Computed values

crystal & symmetry & theory & calculated smallest direct gap [eV] \\
\hline
CdNaHBr2 & Pmmm & DFT-PBEsol & 2.418 \\